First-principles data

When the aqueous cleavage of the B-O bond of [B(OH)F2-OSiH3]⁻ (a cluster model of borosilicate glass) by H3PO4 (plus 3 explicit H2O, etchant conc. 1 M, proceeding directly with no adduct on a path other than the lowest found) is calculated with ωB97M-V/C-PCM//B3LYP-D4 (remark: this method missed its lab check), the Gibbs free energy barrier at 25 °C (largest rise from the reactants or any preceding minimum) is 83.1 kJ/mol.
When the exchange reaction MoO2Br2(g) + SiCl4(g) → MoO2BrCl(g) + SiBrCl3(g) is calculated with transition-state theory with Eckart tunneling on PBE0-D3(BJ)//ωB97X-D3(BJ) (remark: not checked against measurements), the log10 k at 100 °C (high-pressure limit, k in cm³ molecule⁻¹ s⁻¹) is -32.3, the log10 k at 200 °C (high-pressure limit, k in cm³ molecule⁻¹ s⁻¹) is -28.6, the log10 k at 300 °C (high-pressure limit, k in cm³ molecule⁻¹ s⁻¹) is -26.2 and the log10 k at 400 °C (high-pressure limit, k in cm³ molecule⁻¹ s⁻¹) is -24.5.
When titanium(II) fluoride [Fm-3m] is calculated with RPBE//rev-vdW-DF2 (remark: not checked against measurements; open d shells are described poorly without a U), the Gibbs free energy of formation at 200 °C from solid Ti and F2 gas at 1 bar (harmonic approximation) is -2.306 eV/atom, the Gibbs free energy of formation at 300 °C from solid Ti and F2 gas at 1 bar (harmonic approximation) is -2.249 eV/atom and the Gibbs free energy of formation at 400 °C from solid Ti and F2 gas at 1 bar (harmonic approximation) is -2.194 eV/atom.
When perovskite SrTiO3 with 2 Sc for Ti and 1 O vacancy in 4 formula units (lowest arrangement found, stress-free, space group Cm, pseudocubic axes a ≤ b ≤ c, single domain at 0 K and fixed strain) is calculated with DFT-PBEsol (remark: the same calculation in r2SCAN+rVV10 missed its lab check; omits the quantum motion that keeps real SrTiO3 non-polar), the mean static relative permittivity is 29.8, the ε_a(0) is 31.9, the b-axis static k value is 24.6 and the static dielectric constant along c is 33.0.
When the Ru vacancy on hcp Ru(11-20) (in a larger cell of 160 sites, ideal cut) is calculated with RPBE (remark: the same calculation in r2SCAN missed its lab check on pure metals' adatoms; uses lower magnetic states in which it wasn't relaxed; this ideal face wouldn't be stable in equilibrium), the migration energy along [001] is 0.80 eV and the E_m (⊥ [001]) is 1.54 eV.
We ran RPBE//rev-vdW-DF2 on CH3N(ads) → CH3(ads) + N(ads) on the Ni(111) surface and found that its E_TS − E_IS, with the adsorbed reactant as initial state is 1.72 eV.
When Ni(i) migration in CuAu-I ordered InGaAs2 [P-4m2] (an ordered alloy, path: the lowest for long-range travel, charge 0) is calculated with DFT (r2SCAN) (remark: a rival form or path lies close; not checked against measurements), the minimum eigenvalue of ΔP_ij = P_ij(saddle) − ⟨P_ij(ground state)⟩, averaged over orientations, P being the elastic dipole tensor (positive for expansion) is -1.4 eV, the middle principal value of the elastic dipole difference between the transition state and the orientational average of the ground state, positive for expansion is -0.8 eV and the largest principal value of the saddle-point elastic dipole tensor relative to the orientationally averaged ground-state dipole tensor (positive for lattice expansion) is 1.1 eV.
When the band of the antisymmetric C-H stretch of CH3 bonded to Si (2 modes per cell) at the reacting site after the step SiH3CH3(g) → SiH2CH3* + H* (at two bonded surface atoms (bare Ge and bare Ge)) on otherwise H-covered Ge(110) (1.4 nm² cell) is calculated with DFT-PBEsol (remark: the product may have lower forms), the harmonic vibrational frequency (intensity-weighted average) is 3043 cm-1.
When Ca-doped monoclinic ZrO2 (P21/c) with Ca on 3.12% of cation sites and charge-compensating vacancies on 1.56% of O sites (epitaxial constraint: polar phase (001), biaxial strain +1%, orientation of lowest energy for this phase, 1 SQS, Zr31CaO63) is calculated with HSE06 on r2SCAN+rVV10 geometries (remark: not checked against measurements), the ΔE_HOMO relative to the polar Pca2_1 film, aligned at the anions is -0.07 eV and the CBM position referenced to the CBM of the polar Pca21 film, using anion alignment is 0.16 eV.
We ran DFT (LDA) on the RP-type layered perovskite Ba3Ti2O7 (coherently strained (001) film, biaxial ε_∥ = -2%, I4/mmm symmetry) (remark: not checked against measurements) and found that its strain energy referenced to the fully relaxed, stress-free cell is 123.0 meV per formula unit and its avg. in-plane stress (tensile +, compressive −) is -6.6 GPa.
We ran DFT (r2SCAN) on a substitutional Li impurity in fcc iridium [Fm-3m] (remark: the same calculation in PBEsol missed its lab check) and found that its relaxation volume ΔV_rel is -2.6 Å3, its rate of change of formation energy with (111) in-plane biaxial tensile strain is 92 meV/% and its strain coefficient of the formation energy for uniaxial stress along [100], tension positive is 27 meV/%.
We ran r2SCAN+rVV10 on atomic O adsorbed on a free monolayer of MoS2, with one top S in 16 missing (adsorbate surface density 0.72 × 10¹⁸ m⁻²) and found that its net atoms-in-molecules (Bader) charge on the adsorbate is -1.05 e, its E_vac(after adsorption) − E_vac(before adsorption) is 0.06 eV and its modulus of the adsorbate's Hirshfeld-projected spin magnetic moment is 0.00 μB.
We ran r2SCAN + transition-state theory with r2SCAN vibrations on LuSi [Cmcm] (stoichiometric crystal) (remark: this method missed its lab check on diffusion in compounds; a lower path may exist) and found that its Arrhenius activation energy of the c-axis mass-transport diffusion coefficient of complete formula units (not a tracer coefficient) at 300 °C is 4.40 eV, its common logarithm of the c-axis net-transport diffusivity (not the tracer value) of whole formula units in cm²/s at 100 °C is -59.7, its common logarithm of the c-axis net-transport diffusivity (not the tracer value) of whole formula units in cm²/s at 300 °C is -39.0, its common logarithm of the c-axis net-transport diffusivity (not the tracer value) of whole formula units in cm²/s at 400 °C is -33.3, its pre-exponential term of the formula-unit diffusion coefficient for net transport in the c direction (not a tracer diffusivity) is 0.4 cm²/s and its ΔV* of the net-transport diffusivity of whole formula units (not tracer), along c is 1.25 atomic volumes.
We ran r2SCAN ΔSCF on r2SCAN+rVV10 geometries on an Al atom (in AlCl2; bonded to 2 Cl, and to 2 O of the surface) of reacted AlCl3 (split into AlCl2 (on O) and Cl (on Mo)) on Mo(110) with one threefold-site O atom per two top-layer Mo atoms (2×1 periodicity) (adsorbed at a surface density of 0.89 × 10¹⁴ per cm²) (remark: its lab check passed, but had no case like this; its calibration, in a metal, may not carry over; other products may be lower) and found that its aluminum 2p3/2 electron binding energy below the Fermi level after calibration against a single experimental peak is 74.70 eV.
When an excess carbon atom in a-Ta4N5 (in one cell, at the highest saddle of the easiest endless path, with nearby atoms N 1.45, Ta 2.09, Ta 2.22, Ta 2.25, Ta 2.33 Å away, without zero-point energy) is calculated with RPBE on rescaled r2SCAN geometries (remark: not checked against measurements; for H in metallic glasses such barriers are mostly above the measured ones; a learned potential made the glass), the activation energy of permeation (per atom, from diamond) is 3.51 eV and the diffusion energy barrier is 3.66 eV.
We ran DFT (r2SCAN) on the asymmetric 41.0° grain boundary (1 -11 7)/(3 -3 1) (Σ57) in fluorite NiSi2 (remark: not checked against measurements) and found that its grain boundary energy per unit area is 0.93 J/m².